1. non-crystalline In-Zn oxide of metal composition In:Zn = 1:2, O atom (neighbours Zn at 1.95 Å (which has 5 O), Zn at 1.97 Å (4 O), Zn at 2.00 Å (5 O), In at 2.14 Å (6 O); 3.02 Å from the defect) at an O vacancy with one H 2.7 Å away (charge 0; as H on metal; the missing O was bonded to 1 In and 3 Zn; the metals nearest to the vacant site are Zn at 1.8 Å, Zn at 1.9 Å, Zn at 1.9 Å, In at 2.6 Å and In at 2.9 Å): LAK on r2SCAN geometries (remark: a learned potential made the glass; it may ionize in a larger cell; this form is never the stable one in HSE06) net s spin on the atom (in its PAW sphere) 0.004 electrons, net p spin on the atom (in its PAW sphere) 0.035 electrons
2. amorphous In-Ga-Zn oxide (In:Ga:Zn = 2:3:1), Zn atom (neighbours O at 1.88, 1.90, 1.94 and 2.31 Å; nearest metal In at 3.09 Å), defect-free, quenched sample 5: DFT-r2SCAN (remark: not checked against measurements; a learned potential made the glass) initial-state Zn 1s binding-energy shift (relative to its element's mean in the defect-free film) 0.38 eV
3. interstitial Au atom in amorphous hydrogenated silicon carbonitride, a-SiCN:H, containing 39 at.% H, q = 0, cell-to-cell mean: DD-PBE0 on r2SCAN geometries (remark: not checked against measurements; the glass is a bond-switching model; a lower path may be missing; charge or spin leaves the guest in some cells) barrier to migrate 10 Å from its lowest site 1.36 eV
4. gaseous Ga(NMe3), name: (trimethylamine)gallium: binary-encounter-Bethe (BEB) theory on G0W0 levels//ωB97X-D3(BJ) (remark: not checked against measurements) total electron-impact ionization cross section at 8 eV 1.88 Å², total electron-impact ionization cross section at 10 eV 2.85 Å², total electron-impact ionization cross section at 12 eV 3.77 Å², total electron-impact ionization cross section at 15 eV 5.25 Å², total electron-impact ionization cross section at 20 eV 8.32 Å², total electron-impact ionization cross section at 30 eV 12.6 Å²
5. amorphous InGaZnO<sub>4</sub> with a surface OH density of 6.9 nm⁻², band of the Hf-O stretch of OH bonded to Hf and In (one mode per cell) at the reacting site before the step O-HfCl3* + H2O → O-HfCl2(OH)* + HCl (earlier: HfCl4 binds at O-H and loses Cl as HCl), slab model with a cell area of 1.2 nm²: rev-vdW-DF2 (remark: one small patch, and a learned potential made the glass; other bonds also changed, which the equation doesn't show) mean length of the stretching bonds 2.012 Å
6. AlN (space group P63mc) doped with 1.3×10²¹ cm⁻³ Te (2.78% of the N sublattice), neutral dopant array, unrelaxed cell (undoped r2SCAN lattice), site symmetry m, SOC off: LAK on r2SCAN geometries (remark: not checked against measurements; the valence band edge is ill-defined) shift on doping of the lowest level into which the valence band edge splits (minority spin) -0.239 eV, spectral weight of the lowest level into which the valence band edge splits (minority spin) 63 %, shift on doping of the second-lowest level into which the valence band edge splits (minority spin) 0.537 eV, spectral weight of the second-lowest level into which the valence band edge splits (minority spin) 30 %
7. baddeleyite-type hafnium dioxide, nitrogen-titanium pair (N<sub>i</sub>–Ti<sub>Hf</sub>), charge +3, atom: Ti with 6 O at 1.84 to 2.34 Å and 1 N at 2.29 Å, part of the defect: r2SCAN ΔSCF (remark: such values missed their lab check, which had only other elements) core-level Ti 2p binding-energy shift (relative to Ti on Hf's site at charge 0) 0.18 eV, initial-state part of the Ti 2p shift (relative to Ti on Hf's site at charge 0) 0.09 eV, final-state (screening) part of the Ti 2p shift (relative to Ti on Hf's site at charge 0) 0.09 eV
8. BAs (F-43m) with S on 6.25% of the As sites (2.3×10²¹ cm⁻³), periodic array of neutral dopants, at the undoped r2SCAN lattice, no spin-orbit coupling: HSE06 on r2SCAN geometries (remark: not checked against measurements; the Fermi level is uncertain) Fermi level above the conduction band edge 0.434 eV
9. Al<sub>2</sub>O<sub>3</sub> film on the In<sub>0.5</sub>Ga<sub>0.5</sub>As(110) substrate, Ga atom (bonded to 1 F at 2.02 Å and 3 As at 2.43 to 2.50 Å; bonded to the added F; 1.4 Å into the In0.5Ga0.5As from the interface) at a Ga dangling bond (backed by three As) with added F (charge 0; 0.6 Å into the In0.5Ga0.5As from the interface) in a stack: PBEsol ΔSCF on HSE06 geometries (remark: atoms' shifts narrowly missed their lab check; one small model of the interface; the alloy is an ordered stand-in) core-level Ga 2p binding-energy shift (relative to the mean line inside the In0.5Ga0.5As without the defect) 0.30 eV, initial-state part of the Ga 2p shift (relative to the mean line inside the In0.5Ga0.5As without the defect) -0.02 eV, final-state (screening) part of the Ga 2p shift (relative to the mean line inside the In0.5Ga0.5As without the defect) 0.32 eV
10. Ge(111), with one H on each top Ge atom, etch step (*Ge)SiF3 + F(g) → *Ge• + SiF4(g) (F• breaking the last Si-Ge back bond, from the Si side), 1.25 nm² cell: rev-vdW-DF2//r2SCAN+rVV10 (remark: not checked against measurements; its electronic state is in doubt) reaction energy (from the separated reactants to the separated products) -4.42 eV, reaction energy (from the separated reactants to the adsorbed products, before desorption) -4.57 eV, desorption energy of the gaseous product 0.15 eV
11. gaseous Se(NH2)(NEt2), name: amido(diethylamido)selenium: binary-encounter-Bethe (BEB) theory on G0W0 levels//ωB97X-D3(BJ) (remark: this method missed its lab check) peak total electron-impact ionization cross section 21.7 Å²
12. rhombohedral lanthanum aluminum oxide (R-3c, rhombohedral), rhodium dopant on an aluminum site: r2SCAN with HSE06 band edges (remark: less sure for a partly filled d or f shell; r2SCAN misplaces the host's 4f levels; the host's gap may be too narrow) transition level above valence band (+2/+1) 1.13 eV, transition level below conduction band (+2/+1) 4.19 eV, transition level above valence band (+1/0) 1.70 eV, transition level below conduction band (+1/0) 3.62 eV, transition level above valence band (0/-1) 4.62 eV, transition level below conduction band (0/-1) 0.70 eV
13. SiGe:V (F-43m, N_V = 3.7×10²⁰ cm⁻³, 1.56% of Si sites), ordered alloy, neutral dopants in a periodic supercell, undoped r2SCAN lattice parameters, without SOC: DFT-r2SCAN (remark: not checked against measurements) magnetic moment per dopant 2.33 μB, magnetic moment on V 2.05 μB, magnetic moment on V's neighbors -0.14 μB
14. polar orthorhombic (Pca21) Hf0.75Zr0.25O2 with Ge on 6.25% of the cation sites, stress-free, one quasi-random Hf23Zr7Ge2O64 cell, uniform polarization reversal through the tetragonal structure: HSE06 on r2SCAN+rVV10 geometries (remark: not checked against measurements) switching barrier 32.2 meV per formula unit
15. bare (100) surface of MgO, ordered monolayer of the amine C6H7N (R-NH2 → RNH2*, R = phenyl), surface density 4.55 molecules per nm², 2 in each cell: rev-vdW-DF2 (remark: this kind of calculation missed its lab check; such tilts were far too large; not every molecule is bonded to the surface) mean tilt of the tails from the surface normal 43.5 degrees
16. Si vacancy with added 4 H near the interface of Si<sub>3</sub>N<sub>4</sub> on Si(001), 3.8 angstroms inside the silicon from interface 1: HISS (remark: one site in one model; shallow levels aren't counted) stable charge across the gap of Si 0.00 e